Calculated properties

At the r2SCAN+rVV10 level, Cd1 Cl6 Cu1 Tl2 (space group I4/m, no. 87) shows a net magnetization of 0.00 μB per atom.
According to r2SCAN, Fe1 La2 Mg4 Rh1 (space group Amm2, no. 38) has a net magnetization of 0.00 μB per atom.
At the r2SCAN level, Al1 Ce2 N5 Ta1 (space group Cmc2₁, no. 36) shows a net magnetization of 0.00 μB per atom.
According to r2SCAN+U, Am1 Ca1 Fe2 O6 (space group P2₁, no. 4) has a net magnetization of 0.00 μB per atom.
At the r2SCAN level, TlCuF4 (space group I4/mcm) shows a net magnetization of 0.10 μB per atom.
At the r2SCAN+U level, Rb2FeGeF6 (space group Immm) shows a net magnetization of 0.00 μB per atom.
According to r2SCAN+U+rVV10, ordered Na₀.₅Li₀.₅CoCl₃ (space group C2/c, no. 15) has a net magnetization of 0.00 μB per atom.
According to r2SCAN+rVV10, As1 Cu3 F6 O2 (space group C2/m, no. 12) has a net magnetization of 0.17 μB per atom.
At the r2SCAN+U level, Cu1 La8 Mn7 O24 (space group Pm3̄m, no. 221) shows a net magnetization of 0.65 μB per atom.
At the r2SCAN level, TiTaMoMn (space group F-43m) shows a net magnetization of 0.00 μB per atom.
According to r2SCAN, Ti3TaMn4 (space group Pmmm) has a net magnetization of 0.31 μB per atom.
At the r2SCAN+U+rVV10 level, CsRbFeBr4 (space group P-1) shows a net magnetization of 0.00 μB per atom.
According to r2SCAN+U, Ba2 O9 V3 (space group P2₁, no. 4) has a net magnetization of 0.00 μB per atom.
According to r2SCAN+rVV10, EuAu₃(CN)₆·3H₂O (space group P6₃/mcm, no. 193) has a net magnetization of 0.25 μB per atom.
According to r2SCAN, Ga1 Pt4 Ti5 (space group P4/mmm, no. 123) has a net magnetization of 0.00 μB per atom.
At the r2SCAN+U level, Au1 F6 Fe1 (space group R3̄, no. 148) shows a net magnetization of 0.38 μB per atom.
At the r2SCAN level, Sc3Zr2Co2 (space group C2/m) shows a net magnetization of 0.00 μB per atom.
At the r2SCAN level, As2 Ba2 Eu1 O8 (space group R3̄m, no. 166) shows a net magnetization of 0.54 μB per atom.
According to r2SCAN, Pd1 Pt2 Ru1 (space group R3̄m, no. 166) has a net magnetization of 0.00 μB per atom.
At the r2SCAN+rVV10 level, Cs2Zr7CBr18 (space group R-3) shows a net magnetization of 0.07 μB per atom.
According to r2SCAN+U, Fe1 K1 O4 P1 (space group P2₁/c, no. 14) has a net magnetization of 0.00 μB per atom.
At the r2SCAN level, In6 Ti1 Zr5 (space group Immm, no. 71) shows a net magnetization of 0.00 μB per atom.
According to r2SCAN+rVV10, Mn1 Se4 Ti1 (space group P2/m, no. 10) has a net magnetization of 0.51 μB per atom.
According to r2SCAN+U, TiNbO4 (space group Cmmm) has a net magnetization of 0.16 μB per atom.